## gaseous AlCl2(AsH3), name: (arsine)dichloroaluminium
ωB97M-V//ωB97X-D3(BJ) results
Al 3s contribution to the orbital occupied by the extra electron in the fragmented anion: 53 %
Cl 3p contribution to the orbital occupied by the extra electron in the fragmented anion: 23 %
Al 3p contribution to the orbital occupied by the extra electron in the fragmented anion: 19 %
contribution from outside the free atoms' occupied shells to the added electron's orbital in the fragmented anion: 5 %
rms radius of the added electron's orbital after fragmentation of the anion: 2.1 Å

## gaseous AlF3(PMe3), name: trifluoro(trimethylphosphine)aluminium
ωB97M-V//ωB97X-D3(BJ) results
remark: the ion is at best metastable
Al 3s contribution to the orbital occupied by the extra electron in the fragmented anion: 44 %
Al 3p contribution to the orbital occupied by the extra electron in the fragmented anion: 33 %
F 2p contribution to the orbital occupied by the extra electron in the fragmented anion: 13 %
contribution from outside the free atoms' occupied shells to the added electron's orbital in the fragmented anion: 8 %
rms radius of the added electron's orbital after fragmentation of the anion: 1.9 Å